Calculated properties

## Cs2HfCl4Br2 in C2/m, monoclinic
PET-OMat-S (machine-learned potential) results
remark: without LO-TO splitting
highest zone-center phonon: 297 cm⁻¹

## RbHgTlCl6 in P312, trigonal
PBEsol results
remark: without LO-TO splitting
highest zone-center phonon: 241 cm⁻¹

## ScSb (scandium antimonide) in P4/mmm, tetragonal
PET-OMat-S (machine-learned potential) results
remark: without LO-TO splitting
highest zone-center phonon: 169 cm⁻¹

## CaScSn6 in P4/mmm, tetragonal
PET-OMat-S (machine-learned potential) results
remark: without LO-TO splitting
highest zone-center phonon: 164 cm⁻¹